Calculated properties

At the r²SCAN with HSE06 band edges level, the O self-interstitial in Li3 Nb1 O4 in P2/c shows a ZPL for capture of a valence-band hole (initial charge state -2) of 3.19 eV, a Franck–Condon shift for hole capture at charge -2 of 1.71 eV, a mean energy of the phonons coupled to hole capture by a centre of charge -2 of 48 meV, a lower limit of the Huang-Rhys parameter for hole capture at q = -2 of 35.5, a ΔEb (classical, nonradiative hole capture, q = -2) of 0.32 eV and a PL band maximum ħω_max for radiative capture of a VBM hole in charge state -2 of 1.48 eV. According to r²SCAN with HSE06 band edges, La at the Ba position in B6 Ba7 O18 Zr1 in R-3 (3a site at (0, 0, 0)) (remark: further charges may be stable) has a donor level (+/0) above Ev of 4.36 eV and a donor level (+/0) below Ec of 1.39 eV. According to hybrid DFT (HSE06), the (010) surface plane of Ag1 In1 Mg2 Se4 in Cm (outermost layer Ag1 In1 Mg2 Se4, subsurface Ag1 In1 Mg2 Se4, from the bulk band edges) has an electron affinity χ of 4.66 eV. According to DFT (r2SCAN), an electron trapped by its own lattice distortion in Ba1 Ge1 O6 Te1 in P-6c2 has an energy gain upon self-trapping of 0.46 eV, an energy level below the conduction band minimum of 1.95 eV, a strain energy of the distorted lattice of 1.49 eV and a hopping barrier of 0.41 eV. At the r²SCAN with HSE06 band edges level, C on As's site in SrCuAs in P63/mmc (in the growth that favours it most) (remark: further charges may be stable) shows a formation energy in the -1 charge state with the Fermi level at the valence band maximum of 2.69 eV. According to DFT (r2SCAN), the (001) surface plane of Au1 Ca5 Pt4 in P4/mmm (outermost layer half a plane of Au, subsurface Ca) has an out-of-plane displacement of outer gold atoms (positive away from the slab centre) of -0.16 Å. At the r²SCAN+rVV10 level, the (011) surface plane of C9H9ClCuN5 in P-1 (outermost layer H, subsurface H and CH, from the bulk band edges) shows an IP of 5.70 eV. According to r²SCAN with HSE06 band edges, Ga vacancy in Ga2Si2O7 in P21/c has a double donor level (2+/+) above Ev of 1.07 eV, a double donor level (2+/+) below Ec of 4.76 eV, a triple acceptor level (2-/3-) above Ev of 3.27 eV and a triple acceptor level (2-/3-) below Ec of 2.56 eV. At the r²SCAN+rVV10 level, Cs2 Ga1 Li1 P2 in Ibam shows an enthalpy of formation of -0.68 eV per atom. At the RPA+ on r²SCAN's orbitals level, the S–vacancy pair moving on the P sublattice in zinc-blende InP (2+ charge state) (remark: The guest and the vacancy have formal charges of one sign, so they may repel, and be kept together only by the definition; this method missed its lab check) shows a migration energy Em for 3D transport of 2.30 eV. At the hybrid DFT (HSE06) level, the (100) surface plane of cubic double perovskite Ba2ZnWO6 (outermost layer O, subsurface 2 Ba, from the bulk band edges) shows an IP of 4.83 eV. According to hybrid DFT (HSE06), the (001) surface plane of monoclinic SiP2O7 in P21/c (outermost layer O, subsurface O, from the bulk band edges) has an IP of 11.63 eV.